Simulation summary

Sn2Sc2S5 (space group P-3m1) / hybrid DFT (HSE06) / calculated E_g 0.39 eV
GaAlN2 (space group R3m) / DFT (PBEsol) / calculated smallest valence-to-conduction band gap at the same k-point 2.672 eV
Ta2Al (space group P-62m) / PET-MAD-S 1.6 (machine-learned potential) / volume per atom 17.3 Å3/atom
Mg2ZnPb3Se3Te3 (space group Cm), on the lattice of Mg2ZnCd3Se3Te3 / hybrid DFT (HSE06) / lowest Γ-point phonon frequency excluding acoustic modes (imaginary reported as negative) 30.00 cm^-1
tetragonal LaSbZn₂ (space group P4/mmm) / hybrid DFT (HSE06) (remark: without LO-TO splitting) / highest-frequency Γ mode without LO–TO splitting 166 cm^-1
tetragonal Cu₂GeP₄Sn (space group I-4) / DFT (PBEsol) (remark: without LO-TO splitting) / highest-frequency Γ mode without LO–TO splitting 348 cm^-1
trigonal BiBr₆MgRb (space group P312), at the lattice parameters of CsMgBiBr₆ / DFT (r2SCAN) (remark: without LO-TO splitting) / highest-frequency Γ mode without LO–TO splitting 229 cm^-1
Y2CuZnAs2O2 (space group P-4m2) / hybrid DFT (HSE06) / E_f -1.91 eV per atom
monoclinic AsGa₃InN₃ (space group Cm) / DFT (PBEsol) / E_f -0.08 eV per atom
Ag4Ni (space group C2/m) / hybrid DFT (HSE06) / calculated E_g 0.00 eV
trigonal sulfur (space group P3₂21), uniaxial strain ε = +0.75% along [0001] / rVV10 (remark: doubtful: it relaxed to a cell whose proportions differ from the given one's by over 8%) / strain energy 0.483 meV atom⁻¹ / longitudinal stress in uniaxial tension (+) or compression (−) 0.914 GPa
orthorhombic Cl₄S₃SeY₄ (space group Fmm2) / DFT-LDA (remark: doubtful: it includes the strain energy of another functional's geometry) / ΔH_mix relative to YSCl (Pmmn) and YSeCl (Pmmn) 3.244 meV atom⁻¹
hexagonal LiNOZr (space group P-6m2) / DFT (PBEsol) / static dielectric constant κ 22.3
rhombohedral F₆PbPd (space group R-3) / DFT (PBEsol) / static dielectric constant κ 9.7
NiAlSb (space group F-43m) / DFT (PBEsol) (remark: without LO-TO splitting) / highest-frequency Γ mode without LO–TO splitting 243 cm^-1
Ta3Te (space group Pm-3n) / PET-OMAD-S (machine-learned potential) / isotropic aggregate V_P 4.453 km/s / polycrystalline shear wave velocity 2.420 km/s / elastic-constant Debye temperature T_D 306.5 K